According to DFT-PBEsol, PbCdS<sub>2</sub>O<sub>6</sub> (#6) has a mean distance from the S site to its 3 nearest neighbours of 1.549 Å.
At the PBE+D3(BJ) level, HfPtS<sub>4</sub> (#10) shows a mean distance from the S site to its 3 nearest neighbours of 2.483 Å.
According to PBE+D3(BJ), HfZr<sub>2</sub>TaS<sub>8</sub> (#10) has a mean distance from the S site to its 3 nearest neighbours of 2.528 Å.
According to DFT-PBE, Nb<sub>3</sub>TiS<sub>8</sub> (#12) has a mean distance from the S site to its 3 nearest neighbours of 2.452 Å.
At the DFT (LDA) level, Li<sub>2</sub>SO<sub>3</sub> (#9) shows a mean distance from the S site to its 3 nearest neighbours of 1.539 Å.
According to DFT-PBE, HfTi<sub>2</sub>VS<sub>8</sub> (#3) has a mean distance from the S site to its 3 nearest neighbours of 2.458 Å.
At the PBE+D3(BJ) level, SnPtS<sub>4</sub> (#12) shows a mean distance from the S site to its 3 nearest neighbours of 2.485 Å.
According to PBE+D3(BJ), TiPtS<sub>4</sub> (#10) has a mean distance from the S site to its 3 nearest neighbours of 2.415 Å.
According to r2SCAN+D3(BJ), Zr<sub>3</sub>TaS<sub>8</sub> (#10) has a mean distance from the S site to its 3 nearest neighbours of 2.538 Å.
At the PBE+D3(BJ) level, VPtS<sub>4</sub> (#10) shows a mean distance from the S site to its 3 nearest neighbours of 2.383 Å.
According to rev-vdW-DF2, Zr<sub>2</sub>TiMoS<sub>8</sub> (#10) has a mean distance from the S site to its 3 nearest neighbours of 2.495 Å.
According to rev-vdW-DF2, Sn<sub>2</sub>SH<sub>2</sub> (#12) has a mean distance from the S site to its 3 nearest neighbours of 2.712 Å.
At the rev-vdW-DF2 level, WMoS<sub>4</sub> (#9) shows a mean distance from the S site to its 3 nearest neighbours of 2.413 Å.
At the DFT-PBEsol level, SnSi<sub>2</sub>GeS<sub>8</sub> (#3) shows a mean distance from the S site to its 3 nearest neighbours of 2.608 Å.
At the r2SCAN+D3(BJ) level, TaPt<sub>2</sub>S<sub>6</sub> (#12) shows a mean distance from the S site to its 3 nearest neighbours of 2.422 Å.
At the PBE+D3(BJ) level, BiTaS<sub>4</sub> (#10) shows a mean distance from the S site to its 3 nearest neighbours of 2.613 Å.